SnCu<sub>2</sub>Pt<sub>5</sub> [P4/mmm] by DFT-r2SCAN -> mean ε2 of the transitions between bands from 800 to 2500 nm 32.5, mean absorption of a small sphere in water from 700 to 1350 nm 4.5 μm² per μm³, mean absorption of a small sphere in water from 400 to 700 nm 13.8 μm² per μm³